Simulation summary

r2SCAN molecular dynamics predicts that the recoil ejection of Mo from the surface of initially adsorbate-free Mo(110) slab with N added at an areal density of 3.6 nm⁻² (outward normal kick, Mo site with 10 Mo-Mo and 1 Mo-N bonds to the surface, 1.08 Å down from the uppermost atom, 0.84 nm² surface cell at 0 K) (remark: not checked against measurements) has an estimated kinetic energy remaining in the outward motion of Mo once free of the surface, given a recoil of 11.49 eV of 0.21 eV and an estimated kinetic energy remaining in the outward motion of Mo once free of the surface, given a recoil of 12.55 eV of 1.77 eV.